Computed values

formula	symmetry	theory	remark	mixing enthalpy with respect to I4/m TiCu4 and I4/m TiAl4 [meV/atom]
TiAlCu3	No. 160	PBEsol	doubtful: the cell and its end members may not have kept one structure	-26.18